First-principles data

According to optB88-vdW//PBE0-D3(BJ), the gas-phase reaction N2H4 → NH2NH + H (remark: not checked against measurements) has a reaction enthalpy Δ_rH at T = 298 K of 326.0 kJ/mol. According to r2SCAN, C on Al's site in GaAl7N8 (Cm) (an ordered alloy, on the 4b site with 4 N neighbours at a mean 1.89 Å) has a number of unpaired spins in charge state +1 of 0.0, a number of unpaired spins in charge state 0 of 1, a number of unpaired spins in charge state -1 of 0.0 and a m_loc(C), q = 0, PAW-sphere projection of 0.45 μ_B. According to PBEsol, He diffusing interstitially in beta-Ga2O3 (path: the lowest for long-range travel along one line, charge 0) (remark: not checked against measurements) has a lowest principal value of the migration dipole tensor, P_saddle − ⟨P_ground⟩ with the ground state averaged over its orientations (positive when it dilates the lattice) of -1.4 eV, a middle principal value of the elastic dipole difference between the transition state and the orientational average of the ground state, positive for expansion of 0.8 eV and a max. principal value of the migration dipole tensor, transition state minus orientational average of the ground state (> 0 for expansion) of 7.2 eV. According to r2SCAN+rVV10, a C atom (in C4H10AlO; bonded to 3 H and C; one of 2 alike) of reacted AlMe2(OiPr) (split into C4H10AlFO (with F from the slab, on F) and CH3 (on Si)) on β-Si3N4(0001) with 6.0 F and 6.0 NH per nm² (coverage 0.67 per nm²) (remark: other products may be lower) has a carbon–hydrogen bond length of 1.09 Å, a d_C-C of 1.52 Å and a vertical position with respect to the top non-H surface atom prior to adsorption of 2.5 Å. According to r2SCAN+rVV10, the reaction O-H* + Ru(tmm)(CO)3 → O-Ru(CO)3(tmm·H)* (Ru(tmm)(CO)3 = tricarbonyl(trimethylenemethane)ruthenium) on disordered RuO2 layer on Ru(0001), with 3.8 OH per nm² (a model of ruthenium's native oxide) (1.57 nm² cell) (remark: not checked against measurements; one patch of a glass that a learned potential made) has a reaction energy before product desorption, relative to the separated reactants of -1.36 eV. According to ωB97M-V//ωB97X-D3(BJ), gaseous Se(OMe)2 (name: dimethoxoselenium) (remark: not checked against measurements) has a vertical IP of 8.69 eV, an adiabatic ionisation potential (AIP) of 8.23 eV and an adiabatic electron affinity of 0.75 eV. At the r2SCAN level, an interstitial Ru atom in zinc blende GaP (#216) shows a ruthenium Bader net charge at a total defect charge of +2 of 0.18 e, a ruthenium Bader net charge at a total defect charge of +1 of 0.09 e, a ruthenium Bader net charge at a total defect charge of 0 of 0.00 e and a ruthenium Bader net charge at a total defect charge of -2 of -0.42 e. At the r2SCAN ΔSCF level, a Ga atom (neighbours O at 1.84, 1.86 and 1.96 Å; H at 1.57 Å; nearest metal In at 2.76 Å; 1.57 Å from the defect) at interstitial H (charge -1; as H on metal; nearest metals Ga at 1.6 Å, Ga at 2.5 Å, In at 2.7 Å, Ga at 3.2 Å and Ga at 3.8 Å) in a-InGaZnO4 at a low density of 5.24 g/cm³ (remark: not checked against measurements; a learned potential made the glass; usually not the lowest form at this charge; without the cell's charged background, about 0.2 eV higher per unit of positive charge) shows a Ga 2p BE shift vs. mean Ga BE of the defect-free film of -0.13 eV. According to RPBE at r2SCAN's lattice, a pair made of Y substituting for Hf and an interstitial H atom in HfO4Zr (#7) (polar orthorhombic polymorph, Hf/Zr ordered in alternate (001) layers, net charge 0, local symmetry C1) has a H-O bond distance at the defect site of 0.979 Å and a d(H···O) from the defect H to the closest acceptor it faces of 1.949 Å. According to rev-vdW-DF2, the reaction Ti(N(CH3)2)3(NH2)(Cp)* → Ti(HN(CH3)2)(N(CH3)2)2Cp(NH)* on N/Ti-terminated TiN(100) (remark: this method puts whole depositions too far uphill) has a ΔE_r (each adsorbed species calculated separately) of -0.89 eV. At the optB88-vdW//r2SCAN+rVV10 level, the reaction [C5H6O2]H* + AlMe2(OiPr) → [C5H6O2]AlMe(OiPr)* + CH4 (AlMe2(OiPr) = isopropoxodimethylaluminium) at a full inhibitor layer of acetylacetone (enol) (bound by Hacac → C5H7O2* + ½ H2; 2.5 per nm²) on clean (0001) facet of Ru (A = 1.57 nm² per cell) (remark: not checked against measurements) shows a transition-state energy relative to the separated reactants of -0.19 eV, a surface reaction barrier starting from the adsorbed state of 1.26 eV, a reaction energy before product desorption, relative to the separated reactants of -3.12 eV and an E(separated products) − E(separated reactants) of -2.76 eV. According to r2SCAN, an O atom (bonded to 3 In at 2.07 to 2.14 Å) in amorphous indium zinc oxide with an atomic In:Zn ratio of 5:1 (pristine, quenched model 2) (remark: such values missed their lab check; a learned potential made the glass) has a ¹⁷O quadrupolar coupling constant C_Q of 4.20 MHz and a quadrupolar asymmetry of 0.72.